- loss of one F atom from adsorbed SiF2CH3 to the Mo(110) surface, leaving SiFCH3* and F*: rev-vdW-DF2 (remark: this method missed its lab check) activation barrier from the adsorbed reactant 0.53 eV
- InGaZnO4 (amorphous, quench rate = 270 K/ps), O atom (neighbours Ga at 1.86 Å (which has 5 O), In at 2.16 Å (6 O), In at 2.22 Å (5 O); 2.62 Å from the defect) at interstitial H (charge -1; as H on metal; nearest metals Zn at 1.6 Å, In at 2.1 Å, Ga at 2.3 Å, Ga at 2.9 Å and Ga at 3.0 Å): r²SCAN ΔSCF (remark: not checked against measurements; a learned potential made the glass; usually not the lowest form at this charge; without the cell's charged background, about 0.2 eV higher per unit of positive charge) core-level O 1s binding-energy shift (relative to its element's mean in the defect-free film) -0.19 eV
- α-quartz SiO2 (P3221), interstitial Ir, net spin 0 μB at charge +3 and 1 μB at charge +2, in a metastable form at charge +2: DFT (r2SCAN) (remark: an unsure charge correction; one charge would lose its carrier to a band) mass-weighted displacement ΔQ between the charge states (+3/+2) 7.24 amu^½ Å, largest displacement of an atom between the charge states (+3/+2) 0.38 Å
- clean Si(001)-2×1, reaction SiH4(g) → SiH3* + H* (dissociative adsorption; SiH3 goes to the Ge atom and H to the Si atom) at neighbouring atoms of two dimers in one row (bare Si and bare Ge), 2.36 nm² cell: r²SCAN+rVV10 (remark: a state with two lone dangling bonds may have a lower, spin-polarized form) zero-point correction to the reaction energy (from the separated reactants to the product) 0.05 eV
- chlorinated monoclinic HfO2(-111) surface at a Cl coverage of 9.2 nm⁻², reaction Hf(hfac)2* + 2 Cl* → Hf vacancy + HfCl2(hfac)2(g) at a top Hf atom (originally bonded to 4 O and 3 Cl), periodic surface cell, 1.31 nm² in area: HSE06-D3(BJ)//r²SCAN+rVV10 (remark: not checked against measurements; includes the strain of a crowded layer; may include a rearrangement of the surface) desorption energy of the etch product 2.01 eV
- reaction Ru(C2H5)Cp(CO)2* + H* → Ru(C2H5)(CO)2* + CpH* on Ru(0001) precovered with 7.5 H per nm², slab area 1.59 × 10⁻¹⁴ cm² per cell: rev-vdW-DF2 (remark: this method missed its lab check on clean surfaces' barriers; a lower path, on which other bonds change too, may exist; DFT didn't follow the whole path) activation barrier from the separately adsorbed reactants 1.60 eV
- N dangling bond bonded to two Si and one Ga, close to the interface of Si3N4 on polar GaN faces, 1.1 Å into the amorphous Si3N4 from interface 1, the Ga face, (0001), of GaN against Si3N4, total charge 0, reaction: N• + H2 → N-H + H: HISS (remark: one path at one site in one model; the released atom ends up bonded, not free; an end point may not be fully relaxed; more than one step, with one saddle converged; the path dips below its end; the products have a lower arrangement; not checked against measurements) reverse barrier 1.24 eV
- rutile TiO2, (110) film strained 25% of the way to the lattice of MoO2, space group Imma, the ideal rutile cell's axes a ≤ b: DFT (LDA) (remark: the same calculation in r2SCAN+rVV10 missed its lab check; r2SCAN+rVV10 missed a lab check of how strain shifts anatase's soft mode; undoped rutile TiO2 comes out much too soft) soft-mode frequency along a 105 cm-1, soft-mode frequency along b 105 cm-1, soft-mode frequency along c 100 cm-1, soft-mode share of the ionic permittivity along a 0.15, soft-mode share of the ionic permittivity along b 0.15, soft-mode share of the ionic permittivity along c 0.27